Computed values

At the r²SCAN+rVV10 level, TiNb$_{2}$MoS$_{8}$ [Imm2, #44] shows a density of states within about 0.4 eV of the Fermi level of 0.614 states/eV per atom.

According to vdW-DF-cx, CaTaNbIr$_{3}$ [I4/mmm, #139] has a density of states within about 0.4 eV of the Fermi level of 0.795 states/eV per atom.

According to mBEEF, CrBi$_{3}$Se$_{6}$S$_{2}$ [C2/m, #12] has a density of states within about 0.4 eV of the Fermi level of 0.503 states/eV per atom, a spin polarisation near the Fermi level of 14.97 % and a largest spin moment on one atom of 2.930 μB.

According to r2SCAN, Ti$_{4}$RuNiAl$_{6}$ [Imm2, #44] has a density of states within about 0.4 eV of the Fermi level of 0.640 states/eV per atom.